First-principles data

SrAg$_2$ (space group Imma), (110) face, t$_{film}$ = 4.1 Å; PET-OMAD-S (machine-learned potential); surface energy 0.80 J/m2